{"compound": "gaseous RhS⁺", "system": "quintet, cation of: rhodium monosulfide", "method": "ωB97X-D3(BJ)", "Rh-S distance [Å]": 2.116}